First-principles data

Compound; Symmetry; Functional; Result
Co2Pd9Au; P4/mmm; r2SCAN; site moments (Co) 2.35 μB
La2ScSi2; P4/mbm, tetragonal; r2SCAN; "states at the Fermi level per eV per atom of its element (La 5d) 0.67; states at the Fermi level per eV per atom of its element (La 4f) 0.061; states at the Fermi level per eV per atom of its element (Sc 3d) 1.02; states at the Fermi level per eV per atom of its element (Si 3p) 0.16"